DFT results

CrNiO<sub>6</sub>V (Cm) by r2SCAN+U -> volume 12.4 Å³ per atom
BKO<sub>4</sub>Si (Cm) by DFT-r2SCAN -> electronic permittivity by r2SCAN 2.54
H<sub>5</sub>PdRb<sub>3</sub> (P4/mbm) by DFT-PBE -> net moment 0.00 μB per atom
Mn<sub>16</sub>O<sub>31</sub> (Cm) by r2SCAN+U -> volume 10.3 Å³ per atom